Simulation summary

Crystal, Symmetry, System, Functional, Remark, Result
YNi4As2, P42/mnm, r2SCAN structure, DFT-r2SCAN, -, "specific Sharvin conductance, (001) plane 0.558 ×10¹⁵ S/m²; specific Sharvin conductance, (100) plane 0.373 ×10¹⁵ S/m²; specific Sharvin conductance, (110) plane 0.379 ×10¹⁵ S/m²; specific Sharvin conductance, (101) plane 0.527 ×10¹⁵ S/m²; specific Sharvin conductance, (111) plane 0.506 ×10¹⁵ S/m²"
anatase titania, -, P_i defect, DD-RSH-CAM, a lower state may be missing; an unsure finite-size correction; this method missed its lab check on levels, "ZPL energy for hole capture by the +4 charge state 3.97 eV; lattice reorganization energy λ (h⁺ capture, initial q = +4) 1.25 eV; mean phonon energy ħω for hole capture at q = +4 85 meV; Huang–Rhys factor (lower bound) for hole capture in the +4 charge state 14.8; classical hole capture barrier (q = +4) 1.47 eV; emission peak energy for radiative hole capture in charge state +4 2.72 eV"
gas-phase dissociation TiCl3(StBu)⁺ → TiCl2(StBu)⁺ + Cl, -, -, ωB97M-V//ωB97X-D3(BJ), not checked against measurements; the ion is at best metastable, dissociation energy at 0 K 2.45 eV
half-Heusler NiZnSb, -, -, RPBE, -, unit-cell parameter a 6.0163 Å
"reaction Si(CH3)3-OSi(OH)3 + NH2O⁻ (aqueous Si–O cleavage, cluster model for silylated oxides or low-k films)", -, "extra explicit waters: 3, etchant: 1 M, mechanism: associative", B3LYP-D4/C-PCM, this method missed its lab check, ΔG at 25 °C from the lower to the upper of the two points defining the ωB97M-V barrier 111.9 kJ/mol
non-crystalline In-Zn oxide of metal composition In:Zn = 1:1, -, "O atom (bonded to 2 In and 2 Zn; to 2 In and 1 Zn without the defect; 2.11 Å from the defect) at an O vacancy holding one H (charge -1; as H on metal; the missing O was bonded to 2 In and 1 Zn; nearest metals In at 1.9 Å, Zn at 2.1 Å, In at 2.2 Å, In at 3.2 Å and Zn at 3.6 Å)", DFT-r2SCAN, "not checked against measurements; a learned potential made the glass; the structure isn't a minimum in HSE06; it may ionize in a larger cell; metals trap two of the electrons, and in HSE06 such forms are almost never as stable as charge +1; without the cell's charged background, about 0.2 eV higher per unit of positive charge; with the core hole its sign may differ", "O 1s binding energy shift in the initial-state approximation, relative to the O mean in the pristine film -0.01 eV; initial-state O 1s core-level shift (CLS) from the same atom's binding energy in the pristine structure -0.16 eV"
gaseous SiHI2, -, name: diiodosilyl radical, ωB97M-V without VV10//ωB97X-D3(BJ), not checked against measurements, mean static electronic polarisability 15.2 Å³
hydrogenated amorphous silicon carbonitride (SiCN:H) with 39% H (modelled as Si36N22C28H54), -, "reaction Si-H + HCl → Si-Cl + H2 of one molecule with one Si-H bond, at one 1.49 Å bond picked as typical, with the attacked Si bonded to 2 H and 2 C, and the leaving H to 1 Si", r2SCAN+rVV10, this method missed its lab check on reaction energies; the glass is a bond-switching model, "energy of reaction (referenced to the free gas and pristine glass, with the byproduct desorbed to the gas phase, negative when favorable) -0.96 eV"
c-indium sesquioxide, -, "H_i–C_O, charge -1, C1 symmetry, local vibrational mode: the 2nd highest of 4, a bend or wag of H across its bond to C", HSE06 at r2SCAN's lattice, -, harmonic vibrational frequency 909 cm-1
amorphous InGaZnO4 of low density (5.53 g/cm³), -, "Ga atom (bonded to 4 O; 3.66 Å from the defect) (the lower in coupling of 2 such) at an O vacancy holding one H (charge +1; as H on metal; the missing O was bonded to 3 Ga and 1 Zn; nearest metals Ga at 2.1 Å, Zn at 2.2 Å, Ga at 2.4 Å, Ga at 2.5 Å and Ga at 3.1 Å)", LAK on r2SCAN geometries, such values missed their lab check; a learned potential made the glass; the structure isn't a minimum in HSE06, NQCC C_Q for Ga-71 -27.2 MHz
polar orthorhombic (Pca21) ZrO2 with Sr on 3.12% of the cation sites and compensating vacancies on 1.56% of the O sites, -, "clamped to the polar phase's (111) plane at 0% biaxial strain, in its own lowest orientation, one quasi-random Zr31SrO63 cell", DFT-PBEsol, not checked against measurements, shortest edge length of the pseudo-cubic unit cell 5.057 Å; intermediate axis length of the pseudocubic unit cell 5.093 Å; longest pseudocubic lattice parameter 5.266 Å
the gas-phase dissociative electron attachment e⁻ + ZrCl2(OH)2 → ZrCl(OH)2 + Cl⁻, -, -, r2SCAN-D4//ωB97X-D3(BJ), not checked against measurements, thermochemical threshold Eth(0 K) 1.50 eV
Cu, Fm-3m, "free-standing 1.99 nm diameter [110] nanowire, 69 atoms per repeat", PBEsol on rescaled r2SCAN geometries, not checked against measurements, E − E_bulk per atom at 0 K 0.256 eV/atom; effective surface energy γ_eff at 0 K (excess energy per nominal area) 1.80 J/m²
the reaction CH2CCH* → CHCCH* + H* on Al-terminated RuAl(100), -, -, RPBE//rev-vdW-DF2, -, Ea from the adsorbed reactant 1.52 eV
gas-phase dissociative ionization e⁻ + AlH2(iBu) → AlH(iBu)⁺ + H + 2 e⁻, -, -, PBE0-D3(BJ)//ωB97X-D3(BJ), not checked against measurements, thermochemical threshold Eth(0 K) 9.53 eV
Cu-site Mo in amorphous Cu50Ta50, -, averaged over sites, DFT-r2SCAN, this method missed its lab check; a learned potential made the glass; only 1 site gave a value; sites were chosen for an easy hop of the host's atom, "Q − Q_self for the vacancy hop, with Cu as the self-diffusing atom (barrier difference less binding) 0.07 eV"
V2AlC (vanadium aluminum carbide), "P6_3/mmc, no. 194", "bound H–vacancy pair, with the vacancy on the Al site,, H in 3-fold V coordination", DFT-r2SCAN, -, ħω_min of the three H normal modes (frozen host) 133 meV; second-lowest of the three local vibrational mode energies of H (host atoms fixed) 136 meV; highest vibrational mode energy ħω of H (host atoms fixed) 136 meV
the reaction SiFI* → SiF* + I* on Si/Ti-terminated C54-TiSi2(131) (axes a < b < c), -, -, harmonic transition-state theory on RPBE//rev-vdW-DF2, no saddle was found on the path, "log10 of the forward rate coefficient in s⁻¹ at 200 °C 12.3; log10 of the forward rate coefficient in s⁻¹ at 300 °C 12.6; log10 of the forward rate coefficient in s⁻¹ at 400 °C 12.7; log10(k_rev/s⁻¹) at 300 °C, per site at unit coverages 9.1"
θ-Al2O3, C2/m, "vacancy of Al next to a vacancy of O, charge +1, spin 1, on the Al site with 4 O at a mean 1.77 Å and the O site with 3 Al at a mean 1.83 Å, about C1 symmetry, nucleus: Al with 4 O at 1.76 to 1.79 Å, 6.04 Å from the atom with the most spin", DD-PBE0 on HSE06 geometries, the isotropic part lacks core polarization, ²⁷Al isotropic hyperfine coupling constant -8.23 MHz; ²⁷Al dipolar hyperfine coupling b (A∥ = a_iso + 2b) 0.41 MHz
isolated neutral N–Ru diatomic system, -, "lowest electronic state found, classical scattering, repulsive part of the potential, Ru projectile on a stationary N target, lab-frame energy", scalar-relativistic r2SCAN, not checked against measurements, cross-section for nuclear stopping at an energy of 822 eV 412 eV Å²; cross-section for nuclear stopping at an energy of 2465 eV 785 eV Å²; cross-section for nuclear stopping at an energy of 8216 eV 1320 eV Å²; cross-section for nuclear stopping at an energy of 24647 eV 1770 eV Å²
amorphous oxide with a metal composition of In:Ga:Zn = 1:1:2, -, metal with a share of the trapped electrons at interstitial H (charge -1; with two electrons trapped on metals), HSE06 ΔSCF on r2SCAN geometries, not checked against measurements; a learned potential made the glass; some sites may ionize in a larger cell; some sites aren't minima in HSE06; most sites include a lasting rearrangement of the glass; most sites are probably less stable than at charge +1, In 3d ΔBE spread (1σ over the 20 selected sites that are In) 0.32 eV
O vacancy with added F near the interface of amorphous Al2O3 on β-Ga2O3(-201), -, at a depth of 1.1 Å in amorphous Al2O3 from interface 1, DFT-r2SCAN, one site in one model; a lower structure may be missing; not checked against measurements, "passivation reaction energy (negative if exothermic) exchanging atoms with F2 molecules (Fermi level at mid-gap of β-Ga2O3) -5.24 eV; passivation reaction energy (negative if exothermic) from HF, releasing 1/2 H2 (Fermi level at mid-gap of β-Ga2O3) -2.42 eV"
otherwise clean GaN(10-10), -, "reaction In(CH3)2* → InCH3* + CH3* (decomposition of an adsorbed fragment; the group's CH3 moves to a surface Ga atom that is three or more bonds from its site, and its In atom bonds to a surface N atom that is two bonds from its site) at two bonded surface atoms (Ga-H and N-In(CH3)2), 1.32 nm² cell", ωB97M-V//r2SCAN+rVV10, r2SCAN+rVV10 missed its lab check on barriers; the surface rearranged as it relaxed, activation barrier 0.17 eV; activation energy of the reverse reaction 0.36 eV
rutile TiO2 with 1 Sr for Ti and 2 interstitial H in 8 formula units, -, "lowest arrangement found, stress-free, space group Cm", DFT-PBEsol, not checked against measurements; the rutile cell is partly reconstructed, "minimum Γ-point optical phonon wavenumber (26-atom cell, without LO/TO splitting) 61 cm-1; Gamma-point frequency of the top optical branch (26-atom cell, nonanalytic term omitted) 3504 cm-1"
ZnTe (zinc telluride), -, Fe_Zn defect, r2SCAN+rVV10, -, "number of unpaired electrons (q = +1) 5; number of unpaired electrons (q = 0) 4; number of unpaired electrons (q = -1) 3; Fe site-projected magnetic moment inside the PAW augmentation sphere, defect charge +1 3.61 Bohr magnetons; Fe site-projected magnetic moment inside the PAW augmentation sphere, defect charge 0 3.38 Bohr magnetons; Fe site-projected magnetic moment inside the PAW augmentation sphere, defect charge -1 2.76 Bohr magnetons"
the reaction SiClN(C(CH3)(NCH3))(CH3)* → SiN(C(CH3)(NCH3))(CH3)* + Cl* on Ru/Si-terminated CsCl-type RuSi(110), -, -, harmonic transition-state theory on rev-vdW-DF2, this method missed its lab check on barriers; the surface itself rearranges; a lower minimum than the products' lies just after the saddle, "log10(k_rev/s⁻¹) at 300 °C, per site at unit coverages 11.2"
reaction Si2H6* + F* → SiH3SiH2* + HF* on Si-terminated Mo3Si(110), -, -, r2SCAN+rVV10//rev-vdW-DF2, the same calculation in rev-vdW-DF2 missed its lab check; an adsorbate has partly split, ΔE‡ from the separately adsorbed reactants 1.32 eV
TiO2 in the rutile structure with Nd on 2 of the Ti sites and 1 O site left vacant in 8 formula units, -, "minimum-energy configuration among those tried, relaxed to σ = 0, SG P1, ideal rutile axes a ≤ b, one domain, 0 K, constant strain", DFT (LDA), the same calculation in r2SCAN+rVV10 missed its lab check; the rutile cell is partly reconstructed; undoped rutile TiO2 comes out much too soft, Tr(ε_static)/3 24.1; a-axis static dielectric constant 20.4; zero-frequency dielectric constant for E ∥ b 21.3; static dielectric constant along c 30.6
"Hf-substituted θ-CuAl2(001) (Al-terminated, one Al → Hf, site depth 4.7 Å)", -, -, r2SCAN+rVV10 on rescaled rev-vdW-DF2 geometries, the same calculation in rev-vdW-DF2 missed its lab check on pure metals, substitutional energy of Hf at the Al site (μ_Hf and μ_Al from the pure solids) -0.40 eV
unpassivated MgO(100) surface, -, "reaction Mg(CH3COO)2* + 2 H* (on O) → Mg vacancy holding 2 H + Mg(CH3COO)2(g) at a top Mg atom (originally bonded to 5 O), cell area 1.41 nm²", r2SCAN+rVV10, not checked against measurements; a state may be metastable, etch product desorption energy 3.14 eV
clean Mo(110) surface, -, "bis(ethylbenzene)molybdenum adsorbed on a full inhibitor layer of 3-hexyne (bound by hexyne → C6H9* + ½ H2; 3.3 per nm²), supercell area of 1.54 nm²", r2SCAN+rVV10, -, nearest-neighbor distance from the molecule's Mo to inhibitor H 3.23 Å; height of the precursor Mo atom above the topmost heavy atom of the undisturbed layer 3.2 Å; Bader net charge of the adsorbate 0.14 e
aqueous cleavage of the Hf-O bond of Hf(OH)3-OZr(OH)3 (a cluster model of doped or mixed HfO2) by HF2⁻, -, "with 3 extra explicit water molecules and 1 M etchant, route where the new group first attaches to the metal", ωB97M-V/C-PCM//B3LYP-D4, "this method missed its lab check; the metal has fewer neighbors than in many solids, so may react far more easily than its film; the metal may hold too few waters; ωB97M-V's barriers on metals are below measured ones; forms with a further bridge, which can be much lower, were left out", Gibbs free energy barrier at 25 °C (largest rise from the reactants or any preceding minimum) 70.8 kJ/mol; decadic logarithm of the Eyring–Polanyi rate per bond in s⁻¹ at 25 °C with etchant at 1 mol dm⁻³ 0.4